Computed values

When hexagonal CoMoTe4 (P6_3/mmc, #194) is calculated with DFT (r2SCAN), the bulk resistivity at room temperature is 205.6 μΩ-cm.

When DyGaAl (P63/mmc) is calculated with DFT (r2SCAN), the bulk resistivity at room temperature is 24.9 μΩ-cm.

When hexagonal TiVB4 (P6/mmm, #191) is calculated with DFT (r2SCAN), the bulk resistivity at room temperature is 8.0 μΩ-cm.

When hexagonal CaGaC3 (P6/mmm, #191) is calculated with DFT-PBEsol, the bulk resistivity at room temperature is 15.9 μΩ-cm.

When trigonal Li2Rh3As (P-3m1, #164) is calculated with DFT (r2SCAN), the bulk resistivity at room temperature is 8.1 μΩ-cm.

When hexagonal ErHgTl (P6_3mc, #186) is calculated with DFT-PBEsol, the bulk resistivity at room temperature is 35.9 μΩ-cm.

We ran DFT (r2SCAN) on Ni3PdSi4 (Pm) and found that its bulk resistivity at room temperature is 12.6 μΩ-cm.

When tetragonal CaAg5Cd (I-4m2, #119) is calculated with DFT (r2SCAN), the bulk resistivity at room temperature is 8.7 μΩ-cm.

When hexagonal Tb2ScNi6Al9 (P6/mmm, #191) is calculated with DFT (r2SCAN), the bulk resistivity at room temperature is 21.6 μΩ-cm.

We ran DFT-PBEsol on rhombohedral Ti3B2C2 (R-3m, #166) and found that its bulk resistivity at room temperature is 7.9 μΩ-cm.